At the HSE06 level, orthorhombic MgSiN2 (Pna21) shows an electronic part of the relative permittivity (εel) of 4.01, an optical index n of 2.00, a birefringence magnitude of 0.029, a below-gap reflectance of 0.111 and a high-frequency polarizability α∞ of 5.07 Å³ per formula unit. At the HSE06+SOC level, holes in monoclinic Ba₂GeTe₂S₂ (P2₁/m, #11) shows a Seebeck coefficient (1e+18 cm⁻³ doping, 300 K) of 423 μV K⁻¹, a Seebeck coefficient (1e+19 cm⁻³ doping, 300 K) of 232 μV K⁻¹, a Seebeck coefficient (1e+20 cm⁻³ doping, 300 K) of 85 μV K⁻¹ and a Seebeck coefficient (1e+21 cm⁻³ doping, 300 K) of 17 μV K⁻¹. At the r2SCAN level, trigonal MgBe₂P₂ (P-3m1, #164) shows an average Mg vibrational frequency ωav of 208 1/cm, an average Be vibrational frequency ωav of 437 1/cm and an average P vibrational frequency ωav of 287 1/cm. At the HSE06+SOC level, holes in InGa3N4 (P3m1) shows a Seebeck coefficient (1e+18 cm⁻³ doping, 300 K) of 625 μV K⁻¹, a Seebeck coefficient (1e+19 cm⁻³ doping, 300 K) of 427 μV K⁻¹, a Seebeck coefficient (1e+20 cm⁻³ doping, 300 K) of 233 μV K⁻¹ and a Seebeck coefficient (1e+21 cm⁻³ doping, 300 K) of 52 μV K⁻¹.